MgZnO2 (Pmc21) with F replacing 3.12% of the O atoms, i.e. 1.3×10²¹ F atoms per cm³, ordered alloy, periodic array of neutral dopants, site beside 2 Mg and 2 Zn, at the undoped r2SCAN lattice, site symmetry m, no spin-orbit coupling; TASK on r2SCAN geometries (remark: not checked against measurements; another form is close in energy, and other methods may prefer it); Fermi level relative to the conduction band minimum of the undoped host at the same electron concentration with a jellium background: 1.032 eV